First-principles data

- La4NAsSb2 (space group P2/m): HISS+SOC theoretical electronic band gap 0.0 eV
- CoMn (space group Pm-3m): r²SCAN magnetic moment 2.0 μB per atom